| crystal | symmetry | system | theory | remark | surface energy [J/m2] |
|---|---|---|---|---|---|
| TaW | Cmmm | (010) face, 13.9 Å film | RPBE | doubtful: it includes the strain energy of another functional's geometry | 2.55 |